| crystal | case | functional | remark | energy relative to the bulk rutile (P42/mnm) phase and free NH3 and H2O at 0 K [meV per cation] |
|---|---|---|---|---|
| free-standing (101)-cut membrane of rutile-structured TiO₂ (P42/mnm) comprising 6 cationic layers | 2×1 supercell, 2 × (NH substituted for O) per 50 Å² cell on each surface | one-shot HSE06 on r2SCAN+rVV10 orbitals and geometries | not checked against measurements; these methods wrongly put other TiO2 phases below rutile | 348.0 |